Computed values

GGA-PBE predicts that rutile GeO2 (P4_2/mnm, No. 136) has an energy relative to the P6222 structure of -57.34 meV/atom.